Calculated properties

a-Si3N4 with 4.3 NH2/nm² and 4.3 NH/nm², reaction [C6H5S]* + MoO2Cl2 → Cl* + [C6H5S]MoO2Cl at a full inhibitor layer of benzenethiol (bound by PhSH + NH2* → C6H5S* + NH3; 3.4 per nm²), A = 1.16 nm² per cell
functional: rev-vdW-DF2//r2SCAN+rVV10
remark: not checked against measurements; its edge-sharing tetrahedra may be unusually reactive; one patch of a glass that a learned potential made; the slab has a lower form
transition-state energy (relative to the separated reactants): 0.99 eV
activation barrier (from the adsorbed state): 1.40 eV
reaction energy (from the separated reactants to the adsorbed products): -0.54 eV
reaction energy (from the separated reactants to the separated products): 0.15 eV

a-SiO2 slab with 4.1 surface OH per nm², reaction O-H* + MoO2Cl2 → O-MoO2Cl* + HCl at a full inhibitor layer of (dimethylamino)trimethylsilane (bound by SiMe3(NMe2) + H* → SiC3H9* + C2H7N; 2.8 per nm²), less one molecule per cell,, A = 1.45 nm² per cell
functional: ωB97M-V//r2SCAN+rVV10
remark: not checked against measurements; one patch of a glass that a learned potential made; the slab has a lower form
transition-state energy (relative to the separated reactants): 0.36 eV
activation barrier (from the adsorbed state): 0.87 eV
reaction energy (from the separated reactants to the adsorbed products): -0.16 eV
reaction energy (from the separated reactants to the separated products): 0.12 eV

pristine Ru(0001), reaction [C4H9S]* + TiCl4 → Cl* + [C4H9S]TiCl3 at a full inhibitor layer of butanethiol (bound by BuSH → C4H9S* + ½ H2; 5.7 per nm²), A = 1.57 nm² per cell
functional: rev-vdW-DF2//r2SCAN+rVV10
remark: not checked against measurements; from a constrained structure, not a true saddle; the top may be a constrained point on the way into the layer
transition-state energy (relative to the separated reactants): 2.18 eV

pristine W(110), reaction HfCl4 → HfCl3* + Cl* at a full inhibitor layer of ethanol (bound by EtOH → C2H5O* + ½ H2; 6.7 per nm²), less one molecule per cell,, A = 1.48 nm² per cell
functional: r2SCAN+rVV10
remark: not checked against measurements; from a constrained structure, not a true saddle; the inhibitors move aside, over an unknown barrier; the reference layer relaxed to a lower form; the top may be a constrained point on the way into the layer
transition-state energy (relative to the separated reactants): 0.00 eV
shift of the transition-state energy by the inhibitor (inhibited less uninhibited surface, each at its best site): 3.02 eV

a-Al2O3 slab with 7.2 surface OH per nm², reaction O-H* + MoO2Cl2 → O-MoO2Cl* + HCl at a full inhibitor layer of butylamine (bound by BuNH2 + OH* → C4H10N* + H2O; 3.6 per nm²), less one molecule per cell,, A = 1.11 nm² per cell
functional: r2SCAN+rVV10
remark: not checked against measurements; an unconfirmed saddle; one patch of a glass that a learned potential made; the slab has a lower form
transition-state energy (relative to the separated reactants): -0.57 eV
activation barrier (from the adsorbed state): 0.78 eV